Ga4P3SCl (Pnma); r²SCAN+D4; calculated VBM–CBM gap 2.13 eV